Simulation summary

Q: What does RPBE give for Al diffusion along the Σ5(210)[001] STGB in fcc Rh (remark: the same calculation in r2SCAN missed its lab check)?
A: The segregation energy relative to the most stable site in bulk Rh (negative = favourable) is -0.27 eV.